Compound  Case  Method  Shortest I–Ru distance between the molecule and the surface (I in the molecule, Ru in the surface) [angstrom]  Shortest Hf–Ru distance between the molecule and the surface (Hf in the molecule, Ru in the surface) [angstrom]  h(Hf) of the precursor above the uppermost heavy atom of the unperturbed layer [angstrom]  net charge of the adsorbed molecule by Bader charge analysis [e]
bare Ru(0001) surface  HfI4 adsorbed on a full inhibitor layer of bis(dimethylamino)dimethylsilane (bound by SiMe2(NMe2)2 → SiC6H17N2* + ½ H2; 1.9 per nm²), less one molecule per cell,, 1.57 nm² surface unit cell  r2SCAN+rVV10  2.71  2.43  -2.5  -0.17